An O atom (bonded to 2 In and 2 Zn at 2.02 to 2.16 Å) in indium zinc oxide (amorphous, 2 In per 1 Zn) (quenched, defect-free, sample ID 3) was studied in HSE06 on r2SCAN geometries (remark: such values missed their lab check; a learned potential made the glass; the sign means little, as η is near 1), where its oxygen-17 quadrupolar coupling C_Q equals -2.98 MHz.
Within HSE06 on r2SCAN geometries, an O atom (bonded to 4 In; 3.56 Å from the defect) (the lower in coupling of 2 such) at an O vacancy (charge 0; the missing O was bonded to 2 In and 1 Ga; nearest metals In at 1.9 Å, In at 2.1 Å, Ga at 2.1 Å, In at 3.4 Å and In at 3.5 Å) in indium gallium oxide (amorphous, 3 In per 1 Ga) (remark: such values missed their lab check; a learned potential made the glass; it may ionize in a larger cell) is found to have an oxygen-17 quadrupolar coupling C_Q of -2.53 MHz.
Within r²SCAN, an O atom (bonded to 2 Ga and 1 Zn; 2.88 Å from the defect) at an O vacancy holding one H (charge -1; as H on metal; the missing O was bonded to 1 Ga and 3 Zn; nearest metals Ga at 1.6 Å, Zn at 1.8 Å, Zn at 2.1 Å, Zn at 2.7 Å and Ga at 3.2 Å) in gallium zinc oxide (amorphous, 1 Ga per 5 Zn) (remark: such values missed their lab check; a learned potential made the glass; metals trap two of the electrons, and in HSE06 such forms are almost never as stable as charge +1) is found to have an oxygen-17 quadrupolar coupling C_Q of 5.93 MHz and an electric-field-gradient (EFG) asymmetry η of 0.52.
Within LAK on r2SCAN geometries, an O atom (bonded to 4 Zn; 3.78 Å from the defect) at an O vacancy with one H 4.0 Å away (charge -1; as H on metal; the missing O was bonded to 2 Ga and 2 Zn; the metals nearest to the vacant site are Ga at 1.3 Å, Zn at 1.8 Å, Zn at 2.0 Å, Zn at 3.1 Å and Ga at 3.6 Å) in amorphous 1:3:6 indium-gallium-zinc oxide (remark: such values missed their lab check; a learned potential made the glass; metals trap two of the electrons, and in HSE06 such forms are almost never as stable as charge +1; includes a lasting rearrangement of the glass) is found to have an oxygen-17 quadrupolar coupling C_Q of 1.76 MHz.
An O atom (bonded to 3 Ga; 2.98 Å from the defect) at an O vacancy (charge 0; the missing O was bonded to 1 In and 3 Ga; nearest metals Ga at 1.5 Å, Ga at 2.0 Å, Ga at 2.4 Å, In at 2.5 Å and Ga at 3.2 Å) in amorphous 1:4:1 indium-gallium-zinc oxide was studied in HSE06 on r2SCAN geometries (remark: such values missed their lab check; a learned potential made the glass), where its oxygen-17 quadrupolar coupling C_Q equals 5.25 MHz.
Within LAK on r2SCAN geometries, an O atom (bonded to 1 In and 2 Ga; 2.58 Å from the defect) at an O vacancy (charge 0; the missing O was bonded to 2 In and 2 Ga; nearest metals Ga at 1.0 Å, Ga at 2.2 Å, In at 2.2 Å, In at 2.8 Å and Ga at 3.2 Å) in amorphous In-Ga oxide (In:Ga = 1:5) (remark: such values missed their lab check; a learned potential made the glass) is found to have an oxygen-17 quadrupolar coupling C_Q of 5.66 MHz.
Within LAK on r2SCAN geometries, an O atom (bonded to 1 In and 2 Zn; 3.63 Å from the defect) at an O vacancy (charge +2; the missing O was bonded to 2 In, 1 Ga and 1 Zn; nearest metals In at 2.3 Å, Zn at 2.5 Å, Ga at 2.8 Å, In at 2.8 Å and Ga at 3.0 Å) in amorphous 1:1:2 indium-gallium-zinc oxide (remark: such values missed their lab check; a learned potential made the glass) is found to have an oxygen-17 quadrupolar coupling C_Q of 3.66 MHz.
Within LAK on r2SCAN geometries, an O atom (bonded to 1 In, 1 Ga and 2 Zn; 2.97 Å from the defect) at an O vacancy holding one H (charge +1; as H on metal; the missing O was bonded to 2 In and 2 Zn; nearest metals Zn at 2.0 Å, In at 2.1 Å, In at 2.4 Å, Zn at 2.5 Å and Zn at 3.5 Å) in amorphous In-Ga-Zn oxide (In:Ga:Zn = 2:1:3) (remark: such values missed their lab check; a learned potential made the glass; the sign means little, as η is near 1) is found to have an oxygen-17 quadrupolar coupling C_Q of -2.56 MHz.
An O atom (bonded to 1 Ga and 3 Zn; 2.82 Å from the defect) at an O vacancy holding one H (charge +1; as H on metal; the missing O was bonded to 2 Ga and 1 Zn; nearest metals Ga at 1.5 Å, Ga at 2.1 Å, Zn at 2.3 Å, Ga at 3.3 Å and Ga at 3.4 Å) in gallium zinc oxide (amorphous, 1 Ga per 1 Zn) was studied in LAK on r2SCAN geometries (remark: such values missed their lab check; a learned potential made the glass), where its oxygen-17 quadrupolar coupling C_Q equals -3.38 MHz.
Within r²SCAN, an O atom (bonded to 1 In, 1 Ga and 2 Zn at 1.88 to 2.48 Å) in amorphous 1:2:1 indium-gallium-zinc oxide (quenched, defect-free, sample ID 6) (remark: such values missed their lab check; a learned potential made the glass; the sign means little, as η is near 1) is found to have an oxygen-17 quadrupolar coupling C_Q of -1.90 MHz and an electric-field-gradient (EFG) asymmetry η of 0.99.
An O atom (bonded to 1 In and 2 Ga; 2.82 Å from the defect) at an O vacancy (charge 0; the missing O was bonded to 1 In and 2 Ga; nearest metals Ga at 1.5 Å, In at 1.6 Å, Ga at 2.6 Å, Ga at 3.3 Å and In at 3.4 Å) in amorphous In-Ga oxide (In:Ga = 1:1) was studied in LAK on r2SCAN geometries (remark: such values missed their lab check; a learned potential made the glass), where its oxygen-17 quadrupolar coupling C_Q equals 5.24 MHz.
Within HSE06 on r2SCAN geometries, an O atom (bonded to 2 Ga and 1 Zn; 3.60 Å from the defect) at interstitial H (charge -1; as H on metal; nearest metals Ga at 1.6 Å, Zn at 2.0 Å, Ga at 3.1 Å, Zn at 3.1 Å and Zn at 3.2 Å) in gallium zinc oxide (amorphous, 5 Ga per 1 Zn) (remark: such values missed their lab check; a learned potential made the glass; usually not the lowest form at this charge; includes a lasting rearrangement of the glass) is found to have an oxygen-17 quadrupolar coupling C_Q of 5.40 MHz.
An O atom (bonded to 1 In and 3 Zn; 3.74 Å from the defect) at interstitial H (charge -1; as a hydroxyl; nearest metals In at 2.3 Å, Zn at 2.3 Å, Zn at 2.6 Å, In at 2.7 Å and In at 2.8 Å) in amorphous In-Ga-Zn oxide (In:Ga:Zn = 3:1:1) was studied in LAK on r2SCAN geometries (remark: such values missed their lab check; a learned potential made the glass; it may ionize in a larger cell; metals trap two of the electrons, and in HSE06 such forms are almost never as stable as charge +1), where its oxygen-17 quadrupolar coupling C_Q equals 1.57 MHz.
Within HSE06 on r2SCAN geometries, an O atom (bonded to 4 In at 2.07 to 2.41 Å) in amorphous In-Zn oxide (In:Zn = 5:1) (defect-free, quenched sample 5) (remark: such values missed their lab check; a learned potential made the glass; the sign means little, as η is near 1) is found to have an oxygen-17 quadrupolar coupling C_Q of 2.85 MHz.
Within LAK on r2SCAN geometries, an O atom (bonded to 3 Ga; 3.77 Å from the defect) at interstitial H (charge -1; as H on metal; nearest metals Ga at 1.6 Å, Ga at 2.3 Å, Ga at 3.0 Å, Ga at 3.1 Å and Ga at 3.2 Å) in Ga2O3 with an amorphous structure (remark: such values missed their lab check; a learned potential made the glass; usually not the lowest form at this charge) is found to have an oxygen-17 quadrupolar coupling C_Q of 5.29 MHz.
An O atom (bonded to 2 In and 1 Ga; 1.95 Å from the defect) at interstitial H (charge -1; as a hydroxyl; nearest metals Ga at 2.4 Å, In at 2.8 Å, In at 3.0 Å, In at 3.2 Å and Ga at 3.2 Å) in amorphous 3:2:1 indium-gallium-zinc oxide was studied in HSE06 on r2SCAN geometries (remark: such values missed their lab check; a learned potential made the glass; it may ionize in a larger cell; metals trap two of the electrons, and in HSE06 such forms are almost never as stable as charge +1; includes a lasting rearrangement of the glass), where its oxygen-17 quadrupolar coupling C_Q equals 3.99 MHz.
Within r²SCAN, an O atom (bonded to 3 In at 2.06 to 2.13 Å) in In2O3 with an amorphous structure (quenched, defect-free, sample ID 7) (remark: such values missed their lab check; a learned potential made the glass) is found to have an oxygen-17 quadrupolar coupling C_Q of 2.11 MHz and an electric-field-gradient (EFG) asymmetry η of 0.52.
Within r²SCAN, an O atom (bonded to 2 Ga and 1 Zn; 3.53 Å from the defect) at interstitial H (charge +1; as a hydroxyl; nearest metals Zn at 2.3 Å, Ga at 2.4 Å, Zn at 2.5 Å, Ga at 2.7 Å and Ga at 3.2 Å) in gallium zinc oxide (amorphous, 2 Ga per 1 Zn) (remark: such values missed their lab check; a learned potential made the glass; includes a lasting rearrangement of the glass) is found to have an oxygen-17 quadrupolar coupling C_Q of 4.25 MHz and an electric-field-gradient (EFG) asymmetry η of 0.05.
Within LAK on r2SCAN geometries, an O atom (bonded to 2 In and 1 Ga; to 3 In and 1 Ga without the defect; 2.75 Å from the defect) at an O vacancy (charge +2; the missing O was bonded to 2 In, 1 Ga and 1 Zn; nearest metals Ga at 2.1 Å, Zn at 2.4 Å, In at 2.4 Å, In at 2.7 Å and Ga at 3.0 Å) in amorphous 2:1:2 indium-gallium-zinc oxide (remark: such values missed their lab check; a learned potential made the glass; includes a lasting rearrangement of the glass) is found to have an oxygen-17 quadrupolar coupling C_Q of 2.96 MHz.
An O atom (bonded to 2 In and 1 Ga; 3.75 Å from the defect) at an O vacancy holding one H (charge +1; as H on metal; the missing O was bonded to 2 Ga; nearest metals Ga at 1.8 Å, Ga at 2.0 Å, Ga at 2.7 Å, In at 3.3 Å and In at 3.6 Å) in indium gallium oxide (amorphous, 1 In per 2 Ga) was studied in r²SCAN (remark: such values missed their lab check; a learned potential made the glass), where its oxygen-17 quadrupolar coupling C_Q equals 5.38 MHz and its electric-field-gradient (EFG) asymmetry η equals 0.08.
Within LAK on r2SCAN geometries, an O atom (bonded to 2 In and 1 Zn; 3.63 Å from the defect) at an O vacancy holding one H (charge +1; as H on metal; the missing O was bonded to 3 In; nearest metals In at 1.9 Å, In at 2.3 Å, In at 2.6 Å, Zn at 3.3 Å and Zn at 3.3 Å) in amorphous In-Zn oxide (In:Zn = 1:1) (remark: such values missed their lab check; a learned potential made the glass; includes a lasting rearrangement of the glass) is found to have an oxygen-17 quadrupolar coupling C_Q of 3.40 MHz.
An O atom (bonded to 2 In and 2 Zn at 2.01 to 2.19 Å) in amorphous In-Ga-Zn oxide (In:Ga:Zn = 10:1:1) (defect-free, quenched sample 5) was studied in r²SCAN (remark: such values missed their lab check; a learned potential made the glass), where its oxygen-17 quadrupolar coupling C_Q equals -3.29 MHz and its electric-field-gradient (EFG) asymmetry η equals 0.89.
Within r²SCAN, an O atom (bonded to 1 In and 2 Zn at 1.90 to 2.09 Å) in amorphous In-Zn oxide (In:Zn = 1:5) (defect-free, quenched sample 3) (remark: such values missed their lab check; a learned potential made the glass) is found to have an oxygen-17 quadrupolar coupling C_Q of 2.55 MHz and an electric-field-gradient (EFG) asymmetry η of 0.64.
Within HSE06 on r2SCAN geometries, an O atom (bonded to 1 Ga and 3 Zn; 3.14 Å from the defect) at an O vacancy holding two H (charge +2; as one H on metal and a hydroxyl; the missing O was bonded to 1 Ga and 3 Zn; nearest metals Zn at 1.7 Å, Zn at 2.0 Å, Zn at 2.9 Å, Ga at 3.0 Å and Zn at 3.1 Å) in gallium zinc oxide (amorphous, 1 Ga per 2 Zn) (remark: such values missed their lab check; a learned potential made the glass; includes a lasting rearrangement of the glass) is found to have an oxygen-17 quadrupolar coupling C_Q of -3.18 MHz.
Within HSE06 on r2SCAN geometries, an O atom (neighbours Ga at 1.89 Å (which has 4 O), Zn at 2.02 Å (4 O), In at 2.24 Å (6 O), In at 2.35 Å (5 O); 3.54 Å from the defect) at an O vacancy with one H 3.7 Å away (charge +1; as H on metal; the missing O was bonded to 3 In and 1 Zn; the metals nearest to the vacant site are Zn at 1.6 Å, In at 2.1 Å, In at 2.6 Å, Zn at 3.0 Å and In at 3.0 Å) in amorphous 5:1:3 indium-gallium-zinc oxide (remark: such values missed their lab check; a learned potential made the glass; the sign means little, as η is near 1) is found to have an oxygen-17 quadrupolar coupling C_Q of 1.29 MHz and an electric-field-gradient (EFG) asymmetry η of 0.97.
Within LAK on r2SCAN geometries, an O atom (bonded to 3 In and 1 Zn; 3.51 Å from the defect) at an O vacancy (charge 0; the missing O was bonded to 2 In, 1 Ga and 1 Zn; nearest metals In at 1.7 Å, Ga at 1.8 Å, In at 2.7 Å, Zn at 2.7 Å and Ga at 3.6 Å) in amorphous 3:1:2 indium-gallium-zinc oxide (remark: such values missed their lab check; a learned potential made the glass) is found to have an oxygen-17 quadrupolar coupling C_Q of -2.17 MHz.
An O atom (bonded to 1 In and 2 Ga at 1.82 to 2.11 Å) in amorphous 1:3:2 indium-gallium-zinc oxide (quenched, defect-free, sample ID 6) was studied in HSE06 on r2SCAN geometries (remark: such values missed their lab check; a learned potential made the glass), where its oxygen-17 quadrupolar coupling C_Q equals 4.45 MHz.